DFT results

1. O on C's site near the interface of nitrided SiO2 on the polar faces of 4H-SiC, 3.3 Å deep on the 4H-SiC side of interface 1, nitrided SiO2/Si-face 4H-SiC(0001): HISS (remark: one site in one model; the same calculation in HSE06 missed its lab check) ε(+2/+1) − E_VBM, 4H-SiC 2.18 eV, ε(+1/0) − E_VBM, 4H-SiC 2.72 eV